compound, symmetry, case, functional, remark, result
C3 O1 Zr4, "Cmmm, orthorhombic", "P-on-O substitution (PO), 1 in 4", WC, doubtful: it includes the strain energy of another functional's geometry, ΔE_sub 4.53 eV
Ba1 Ge1 Pd1 Si2 (100) surface, "I4mm, tetragonal", 8.8 Å film, r2SCAN meta-GGA, -, vacuum work function 3.61 eV
Mn4AlZn3, Im-3m, -, GGA-PBEsol, -, V/N 12.6 Å^3/atom
ZrNi2Si3, C2/m, "Zn substituting for Si (5-fold site), 1 in 24", TASK, -, "near-Fermi-level density of states (DOS, window half-width ≈ 0.4 eV) 0.362 states/eV per atom"
Bi1 S3 Sc1 (100) surface, "P2₁/m, monoclinic", 6.1 Å film, HSE06 hybrid DFT, -, calculated minimum direct band gap 2.530 eV
Al1 N2 Si1 Ti4, "P6̄m2, hexagonal", -, r2SCAN meta-GGA, -, "near-Fermi-level density of states (DOS, window half-width ≈ 0.2 eV) 0.439 states/eV per atom"
SrMgGe, Pnma, "(100) surface, 11.6 Å film", HISS, doubtful, vacuum work function 4.39 eV
chalcopyrite CdSnAs2, I-42d, "Ga substituting for Sn, 1 in 8", DFT-LDA, -, calculated E_gap (HOMO-LUMO) 0.000 eV
Al6 Cu1 Rh5 (001) surface, "Immm, orthorhombic", 6.4 Å film, r2SCAN+rVV10+SOC, doubtful: it includes the strain energy of another functional's geometry, specific surface energy 2.01 J/m2
As1 Sc1 Sr1 (100) surface, "I4/mmm, tetragonal", 6.6 Å film, HSE06 hybrid DFT, doubtful: it includes the strain energy of another functional's geometry, specific surface energy 0.78 J/m2
Ag1 S2 Y1, "P4̄2₁m, tetragonal", -, HSE06 hybrid DFT, -, calculated band gap 2.23 eV
CaRhIrSn2, P4/nmm, "(100) surface, 6.6 Å film", DFT-LDA, -, "near-Fermi-level density of states (DOS, window half-width ≈ 0.2 eV) 0.506 states/eV per atom"